Q: What does DFT-r2SCAN give for NaCd2InS4 (space group Cm) (using the AgCd2InS4 cell parameters)?
A: The median ħω of optical transitions is 6.383 eV.

Task: estimate the DFT-HSE06 result for MnPd2PtNi4 (space group P4/mmm).
Answer: average volume per atom 13.6 Å³/atom

Q: What does DFT-HSE06 give for Ag2CuSn2 (space group I4/mmm)?
A: The density of states N(E) averaged over approximately EF ± 0.2 eV is 0.303 states/eV per atom.

Task: estimate the HSE06+D3 result for C8H6Te2 (space group P21/c) (at 1.5 GPa).
Answer: average volume per atom 12.4 Å³/atom

Q: What does r2SCAN+SOC give for Ag3Pd2Sn (space group C2) (pressure: 2.5 GPa)?
A: The density of states N(E) averaged over approximately EF ± 0.2 eV is 0.320 states/eV per atom.

Q: What does PET-OMat-S (machine-learned potential) give for MgZr2N (space group C2/m) (remark: doubtful)?
A: The average volume per atom is 18.1 Å³/atom.

Task: estimate the N12 result for CuPbF6 (space group P-3) (remark: doubtful).
Answer: density of states N(E) averaged over approximately EF ± 0.4 eV 0.266 states/eV per atom, spin polarization ratio near the Fermi energy -35.27 % and largest local magnetic moment (spin contribution) 0.700 μ_B

Task: estimate the DFT-HSE06 result for Sc2CrAuC (space group Cmmm) (collinear up-up-down state).
Answer: density of states N(E) averaged over approximately EF ± 0.4 eV 0.290 states/eV per atom, spin polarization ratio near the Fermi energy 2.81 % and largest local magnetic moment (spin contribution) 2.359 μ_B

Q: What does DFT-r2SCAN give for SrCaBi4O8 (space group Cm) (remark: doubtful)?
A: The harmonic mean of the directional hole effective masses is 1.835 m0.

Q: What does DFT-HSE06 give for InGa4AlP6 (space group Pmm2)?
A: The formation enthalpy is -0.50 eV atom⁻¹.

Task: estimate the DFT-HSE06 result for Cd2GaBiO6 (space group R3) (using the Mg2GaBiO6 cell parameters).
Answer: calculated electronic band gap 2.27 eV

Q: What does DFT-r2SCAN give for Sr3WO6 (space group C2/m)?
A: The harmonic mean of the directional hole effective masses is 2.554 m0 and the median ħω of optical transitions is 8.361 eV.

Task: estimate the DFT-PBEsol result for Sr6IrO (space group P-31m) (using the Ba6IrO cell parameters).
Answer: elastic constant C11 13.62 GPa, elastic constant C12 2.72 GPa, elastic constant C13 1.72 GPa, elastic constant C33 46.04 GPa and elastic constant C44 2.59 GPa

Task: estimate the DFT-PBEsol result for NbMoB2 (space group Amm2).
Answer: transverse sound velocity vt of the polycrystalline aggregate 5.000 km s⁻¹ and Debye temperature from elastic constants 748.5 K

Q: What does r2SCAN+SOC give for Fe2O (space group P-3m1)?
A: The density of states N(E) averaged over approximately EF ± 0.2 eV is 0.672 states/eV per atom, the largest local magnetic moment (spin contribution) is 3.288 μ_B and the largest absolute orbital contribution to an atom's magnetic moment is 0.050 μ_B.

Task: estimate the DFT-PBEsol result for Ta2TiWCo8 (space group P-4m2) (pressure: 2 GPa).
Answer: average volume per atom 11.8 Å³/atom